Task: estimate the HSE06 result for K2PdCd2Cl8 (C2/m).
Answer: ρ 3.294 g cm⁻³, lattice parameter b 6.746 Å, lattice constant c 9.207 Å, β (conventional cell) 106.2 degrees and average distance d$_{avg}$ from Cd to the 2 nearest atoms 2.463 Å

Task: estimate the HSE06 result for Bi$_2$CdSr$_2$ (Cmc2$_1$).
Answer: ρ 6.553 g cm⁻³, ⟨d$_{NN}$⟩ 3.137 Å, unit-cell parameter a 4.885 Å, lattice parameter b 18.27 Å, lattice constant c 8.013 Å and average distance d$_{avg}$ from Bi to the 2 nearest atoms 3.022 Å